Compound; Symmetry; Case; Theory; Remark; Result
BiAsSe3; R3m, no. 160; at p = 3 GPa; r2SCAN+D3(BJ); -; lowest optical phonon at the zone centre (negative if imaginary) 48.34 cm⁻¹
ordered CdS0.2Te0.8; I-4, no. 82; under +2.25% shear between [001] and [110]; PET-OMat-S (machine-learned potential); -; lowest optical phonon at the zone centre (negative if imaginary) 40.48 cm⁻¹
MoRu; Pmma; -; HSEsol; -; lowest optical phonon at the zone centre (negative if imaginary) -55.29 cm⁻¹
YbIn2Sb2; P-3m1; -; MACE-MPA-0 (machine-learned potential); -; lowest optical phonon at the zone centre (negative if imaginary) 27.07 cm⁻¹
NbYGe; P4/nmm, no. 129; -; PET-OMat-S (machine-learned potential); -; lowest optical phonon at the zone centre (negative if imaginary) 102.8 cm⁻¹
BiSbIn2O6; Pmn21, no. 31; +2% [001] uniaxial strain; PBEsol; -; "lowest optical phonon at the zone centre (negative if imaginary) 61.18 cm⁻¹; mean electronic relative permittivity 6.389; long-wavelength refractive index (mean over directions) 2.528"
PdBaO3; P6322, no. 182; -; PBEsol; -; "lowest optical phonon at the zone centre (negative if imaginary) -52.29 cm⁻¹; mean electronic relative permittivity 5.280; long-wavelength refractive index (mean over directions) 2.298; birefringence (extraordinary less ordinary index) 0.629"
ordered Ga0.75Al0.25Sb; Amm2, no. 38; -; PBEsol; -; lowest optical phonon at the zone centre (negative if imaginary) 40.58 cm⁻¹
NiZn5O6; C2/m, no. 12; under +3% shear between [100] and [010]; HSE06; -; lowest optical phonon at the zone centre (negative if imaginary) 134.2 cm⁻¹
FeLaSr2O6; Fm-3m, no. 225; -; r2SCAN; "not the ground state; doubtful: two programs disagree under PBEsol"; lowest optical phonon at the zone centre (negative if imaginary) -159.6 cm⁻¹
SnLi2Br6; R-3, no. 148; at p = 4 GPa; HSE06+D3; -; lowest optical phonon at the zone centre (negative if imaginary) 82.55 cm⁻¹
MnCuYGe2; I-4m2, no. 119; -0.75% [110] uniaxial strain; r2SCAN; -; lowest optical phonon at the zone centre (negative if imaginary) 94.07 cm⁻¹